Calculated properties

A beryllium–boron defect pair (Be_i–B_Ga) in gallium nitride (GaN) (charge +1, spin 1/2, about Cs symmetry, nucleus: Ga with 4 N at 1.93 to 1.95 Å, 4.81 Å from the atom with the most spin, mean of 2 alike) was studied in DD-PBE0 on HSE06 geometries (remark: this charge is never the stable one; the isotropic part lacks core polarization), where its isotropic hyperfine parameter a(⁶⁹Ga) equals 48.7 MHz and its Ga-69 dipolar hyperfine constant A_dip (A∥ = A_iso + 2A_dip) equals 2.18 MHz.

Zr on Ga's site in zinc-blende GaP (F-43m) (charge -1, spin 1, about Td symmetry, nucleus: Ga with 4 P at 2.33 to 2.37 Å, 3.91 Å from the atom with the most spin, mean of 12 alike) was studied in r²SCAN on HSE06 geometries (remark: the isotropic part lacks core polarization; in a test radical the isotropic part was over 25% off the all-electron value), where its isotropic hyperfine parameter a(⁶⁹Ga) equals 122 MHz and its Ga-69 dipolar hyperfine constant A_dip (A∥ = A_iso + 2A_dip) equals 1.92 MHz.

A vacancy–sulfur defect pair (V_O–S_O) in beta-Ga2O3 (charge +1, spin 1/2, on the O site with 3 Ga at a mean 1.91 Å and the O site with 3 Ga at a mean 1.91 Å, about C1 symmetry, nucleus: Ga with 5 O at 1.90 to 2.02 Å, 3.54 Å from the atom with the most spin) was studied in HSE (remark: this charge is never the stable one; the isotropic part lacks core polarization), where its isotropic hyperfine parameter a(⁶⁹Ga) equals 102 MHz and its Ga-69 dipolar hyperfine constant A_dip (A∥ = A_iso + 2A_dip) equals 6.53 MHz.

Manganese at the gallium position (Mn_Ga) in gallium arsenide (GaAs) (charge 0, spin 2, about C3v symmetry, nucleus: Ga with 4 As at 2.45 to 2.46 Å, 4.0 Å from the atom with the most spin, mean of 3 alike) was studied in HSE (remark: the isotropic part lacks core polarization), where its isotropic hyperfine parameter a(⁶⁹Ga) equals 17.0 MHz and its Ga-69 dipolar hyperfine constant A_dip (A∥ = A_iso + 2A_dip) equals -0.29 MHz.